DFT results

HfTiZr2O8 [P-42m, no. 111] by MACE-MPA-0 (machine-learned potential) (remark: doubtful: the cell and its end members may not have kept one structure) -> alloy formation enthalpy from the Pban parent compounds HfZrO4 and TiZrO4 -10.89 meV atom⁻¹